Computed values

| Crystal | Space group | Functional | Computed energy by which the lowest direct gap exceeds the band gap with the DD-RSH-CAM functional [eV] |
|---|---|---|---|
| LiZnPS4 (lithium zinc thiophosphate) | I-4 | DD-RSH-CAM with spin-orbit coupling | 0.50 |